At the r²SCAN level, intermetallic Ti2Ta4W [P-1] shows an electron occupation of the 3d subshell per titanium atom of 2.8, a mean energy of the filled titanium 3d states measured from the Fermi level of -1.33 eV, an electron occupation of the 5d subshell per tantalum atom of 4.1, a mean energy of the filled tantalum 5d states measured from the Fermi level of -1.78 eV, an electron occupation of the 5d subshell per tungsten atom of 5.1 and a mean energy of the filled tungsten 5d states measured from the Fermi level of -2.06 eV. According to r²SCAN+U, FrNiCoF6 [Imma] has an electron occupation of the 3d subshell per nickel atom of 8.1, a band center ε_3d − E_VBM of occupied Ni states of -1.84 eV, an electron occupation of the 3d subshell per cobalt atom of 6.6, a band center ε_3d − E_VBM of occupied Co states of -5.41 eV, an electron occupation of the 2p subshell per fluorine atom of 5.7 and a band center ε_2p − E_VBM of occupied F states of -3.36 eV. According to r²SCAN, the strontium platinum gallium germanide SrPtGaGe2 [I-4m2] has an electron occupation of the 4s subshell per germanium atom of 1.4, a mean energy of the filled germanium 4s states measured from the Fermi level of -9.18 eV, an electron occupation of the 4p subshell per germanium atom of 3.0 and a mean energy of the filled germanium 4p states measured from the Fermi level of -3.72 eV. According to r²SCAN+rVV10, intermetallic Ba6IrPd [C2/m] has an electron occupation of the 5p subshell per barium atom of 6.0, a mean energy of the filled barium 5p states measured from the Fermi level of -14.16 eV, an electron occupation of the 5d subshell per iridium atom of 8.9, a mean energy of the filled iridium 5d states measured from the Fermi level of -1.95 eV, an electron occupation of the 4d subshell per palladium atom of 9.7 and a mean energy of the filled palladium 4d states measured from the Fermi level of -2.86 eV. According to r²SCAN, the potassium cadmium rhodium oxide K3Cd2RhO6 [C2/m] has an electron occupation of the 3p subshell per potassium atom of 5.9, a mean energy of the filled potassium 3p states measured from the Fermi level of -13.26 eV, an electron occupation of the 4d subshell per cadmium atom of 9.9, a mean energy of the filled cadmium 4d states measured from the Fermi level of -7.19 eV, an electron occupation of the 4d subshell per rhodium atom of 6.7 and a mean energy of the filled rhodium 4d states measured from the Fermi level of -3.90 eV. At the r²SCAN level, the scandium nitride Sc4N [C2/c] shows an electron occupation of the 3d subshell per scandium atom of 1.7, a mean energy of the filled scandium 3d states measured from the Fermi level of -1.33 eV, an electron occupation of the 2p subshell per nitrogen atom of 4.3 and a mean energy of the filled nitrogen 2p states measured from the Fermi level of -4.50 eV. At the r²SCAN level, Ca3Pd2In3 [P-62m] shows an electron occupation of the 4d subshell per palladium atom of 9.6, a mean energy of the filled palladium 4d states measured from the Fermi level of -2.84 eV, an electron occupation of the 5s subshell per indium atom of 1.4, a mean energy of the filled indium 5s states measured from the Fermi level of -5.28 eV, an electron occupation of the 5p subshell per indium atom of 2.4 and a mean energy of the filled indium 5p states measured from the Fermi level of -1.91 eV. According to r²SCAN, intermetallic La3Sc2 [R-3m] has an electron occupation of the 5d subshell per lanthanum atom of 2.5, a mean energy of the filled lanthanum 5d states measured from the Fermi level of -1.09 eV, an electron occupation of the 4f subshell per lanthanum atom of 0.1, a mean energy of the filled lanthanum 4f states measured from the Fermi level of -0.66 eV, an electron occupation of the 3d subshell per scandium atom of 1.6 and a mean energy of the filled scandium 3d states measured from the Fermi level of -0.77 eV. According to r²SCAN, TiBaGe2O7 [C2] has an electron occupation of the 5p subshell per barium atom of 5.9, a band center ε_5p − E_VBM of occupied Ba states of -9.77 eV, an electron occupation of the 3d subshell per titanium atom of 1.9, a band center ε_3d − E_VBM of occupied Ti states of -3.07 eV, an electron occupation of the 4s subshell per germanium atom of 0.5 and a band center ε_4s − E_VBM of occupied Ge states of -7.18 eV. According to r²SCAN+rVV10, C34H30O8 [P-1] has an electron occupation of the 2p subshell per carbon atom of 2.7, a band center ε_2p − E_VBM of occupied C states of -5.15 eV, an electron occupation of the 1s subshell per hydrogen atom of 0.7, a band center ε_1s − E_VBM of occupied H states of -5.56 eV, an electron occupation of the 2p subshell per oxygen atom of 4.4 and a band center ε_2p − E_VBM of occupied O states of -4.21 eV. At the r²SCAN+rVV10 level, Na2PdTe2 [Cmc21] shows an electron occupation of the 4d subshell per palladium atom of 9.3, a band center ε_4d − E_VBM of occupied Pd states of -2.63 eV, an electron occupation of the 5s subshell per tellurium atom of 1.8, a band center ε_5s − E_VBM of occupied Te states of -10.89 eV, an electron occupation of the 5p subshell per tellurium atom of 4.7 and a band center ε_5p − E_VBM of occupied Te states of -2.30 eV. At the r²SCAN level, intermetallic YPt6Ga [P4/mmm] shows an electron occupation of the 4d subshell per yttrium atom of 2.2, a mean energy of the filled yttrium 4d states measured from the Fermi level of -3.38 eV, an electron occupation of the 5d subshell per platinum atom of 9.0, a mean energy of the filled platinum 5d states measured from the Fermi level of -3.25 eV, an electron occupation of the 4s subshell per gallium atom of 1.3 and a mean energy of the filled gallium 4s states measured from the Fermi level of -6.87 eV. According to r²SCAN+rVV10, ReCs2Br5F [I4mm] has an electron occupation of the 5p subshell per cesium atom of 6.0, a band center ε_5p − E_VBM of occupied Cs states of -7.29 eV, an electron occupation of the 5d subshell per rhenium atom of 5.0, a band center ε_5d − E_VBM of occupied Re states of -2.86 eV, an electron occupation of the 4p subshell per bromine atom of 5.4 and a band center ε_4p − E_VBM of occupied Br states of -2.30 eV. According to r²SCAN, intermetallic Ti4Co2Pt3 [P-3m1] has an electron occupation of the 3d subshell per titanium atom of 2.9, a mean energy of the filled titanium 3d states measured from the Fermi level of -2.49 eV, an electron occupation of the 3d subshell per cobalt atom of 7.7, a mean energy of the filled cobalt 3d states measured from the Fermi level of -2.50 eV, an electron occupation of the 5d subshell per platinum atom of 8.8 and a mean energy of the filled platinum 5d states measured from the Fermi level of -4.41 eV. At the r²SCAN+rVV10 level, C10H14CuN2O7S2 [P-1] shows an electron occupation of the 2p subshell per nitrogen atom of 3.6, a band center ε_2p − E_VBM of occupied N states of -5.30 eV, an electron occupation of the 1s subshell per hydrogen atom of 0.5, a band center ε_1s − E_VBM of occupied H states of -6.26 eV, an electron occupation of the 3d subshell per copper atom of 9.3 and a band center ε_3d − E_VBM of occupied Cu states of -2.05 eV. According to r²SCAN, Ta2W5Mo [Pbam] has an electron occupation of the 5d subshell per tantalum atom of 4.0, a mean energy of the filled tantalum 5d states measured from the Fermi level of -2.49 eV, an electron occupation of the 5d subshell per tungsten atom of 4.9, a mean energy of the filled tungsten 5d states measured from the Fermi level of -2.62 eV, an electron occupation of the 4d subshell per molybdenum atom of 5.3 and a mean energy of the filled molybdenum 4d states measured from the Fermi level of -2.46 eV.